Computed values

ScAs3Se2Te4 in #160 / r2SCAN+SOC / hole effective mass (harmonic mean over directions): 0.226 m_e